Computed values

Task: estimate the DFT (r2SCAN) result for Sr5Ag2O8 [I4/mmm].
Answer: shear modulus 40 GPa and tensile modulus 106 GPa